{"formula": "Li2ZrSe3", "sg": "C2/m", "xc": "GW (G0W0 from r2SCAN)", "calculated E_g [eV]": 2.0}